Simulation summary

According to r2SCAN+rVV10, an unsupported 8-cation-layer (011) slab cleaved from ferroelectric o-Hf0.5Zr0.5O2 (Pca21) (polar axis c, Hf and Zr in alternate planes, with 3 H2O taken up on each face and 1 × (H⁺ taken off on the positive face and H⁺ added on the negative face) per 37 Å² cell) (remark: not checked against measurements) has an effective coordination number in cation layer 7 (counted from the polarization's positive face) of 6.8 and an effective coordination number in cation layer 8 (counted from the polarization's positive face) of 6.4.
According to r2SCAN+rVV10, a suspended 8-cation-layer-thick membrane cut parallel to the (011) plane of polar orthorhombic HfO2 (Pmn2_1) (indexed on a 3.4 × 5.1 × 3.8 Å cell, bare, faces named by its polarization as cut) (remark: not checked against measurements; the film left that phase as it relaxed, and what it became depends on the search; the phase may yet survive in DFT; a lower form may have been missed) has an effective coordination number in cation layer 7 (counted from the polarization's positive face) of 6.7 and an effective coordination number in cation layer 8 (counted from the polarization's positive face) of 5.8.
At the r2SCAN+rVV10 level, a free-standing (101) film of 10 cation layers cut from polar orthorhombic (Pca21) ZrO2 (polar axis c, bare, faces named by its polarization as cut) (remark: not checked against measurements; the film left that phase as it relaxed, and what it became depends on the search) shows an effective coordination number in cation layer 7 (counted from the polarization's positive face) of 6.8, an effective coordination number in cation layer 8 (counted from the polarization's positive face) of 6.8, an effective coordination number in cation layer 9 (counted from the polarization's positive face) of 6.6 and an effective coordination number in cation layer 10 (counted from the polarization's positive face) of 5.2.